DFT results

| compound | space group | system | theory | remark | result | observed |
|---|---|---|---|---|---|---|
| hexagonal Zr12AlIn5N6 (zirconium aluminum indium nitride) | P-62m, hexagonal | - | PBEsol | - | volume 16.9 Å³ per atom | - |
| tetragonal Cr6N2AsP | I-42m, tetragonal | - | HSE06 | - | theoretical band gap 0.00 eV | - |
| orthorhombic Pt2GeSi | Pmc2_1, orthorhombic | neutral Si vacancy (VSi) (site 1 of 2), 32-site supercell | HISS | - | electronic DOS in a window of about ±0.4 eV centered on the Fermi energy 0.187 states/eV per atom | - |
| trigonal Cu2Al intermetallic | P-3m1, trigonal | (10-10)-oriented surface, slab thickness = 10.7 Å | r²SCAN+D3(BJ)-ATM | doubtful: the cell's symmetry or starting geometry may have kept it from a lower structure | surface energy 2.02 J m⁻² | - |
| orthorhombic ZnO (zinc monoxide) | Pnma, orthorhombic | (001)-oriented surface, slab thickness = 10.4 Å | r²SCAN+D3(BJ) | - | CBM depth below vacuum 3.89 eV | ZnO (P63mc): electron affinity = 4.3 eV (quoted as conduction band energy) |
| tetragonal CuSO4 (cupric sulfate) | P-42c, tetragonal | neutral O interstitial (O_i), 24-atom cell, chemical potentials of the pure elements | HSE06 | doubtful: it includes the strain energy of another functional's geometry | formation energy E_f 1.10 eV | - |
| Be4B | P4/nmm | (100) surface, 5.0 Å film | r²SCAN+D3(BJ) | - | electronic DOS in a window of about ±0.2 eV centered on the Fermi energy 0.224 states/eV per atom | - |
| Nb2Al3 | C2/m | - | PBEsol+DMFT | - | largest long-lived d-shell local moment in the paramagnetic state 0.079 μB; largest instantaneous d-shell moment m_inst 1.733 μB; m*/m_band 1.085 | - |
| SrLaIn | P63/mmc | neutral In-on-Sr antisite, 36-atom cell, from the pure elements | PET-MAD-S 1.6 (machine-learned potential) | - | formation energy E_f -0.52 eV | - |
| tetragonal FeGe2 (iron digermanide) | I4/mcm, tetragonal | Mo at the Ge position (MoGe), sublattice concentration 1/16 | r2SCAN | - | lattice parameter a 5.937 Å; unit cell dimension c 4.901 Å; doped-site bond distance d_avg, averaged over the 15 nearest neighbours 2.862 Å; atomic volume change ΔΩ/Ω0 0.248 % | - |
| Sn5S6 | C2/m | (010) surface, 5.6 Å film | PBEsol | - | work function 4.83 eV | - |
| orthorhombic SrSnO3 (strontium tin oxide) | Imma, orthorhombic | vanadium at the Sn position, sublattice concentration 1/6 | r2SCAN | - | substitution energy E_sub -2.24 eV | - |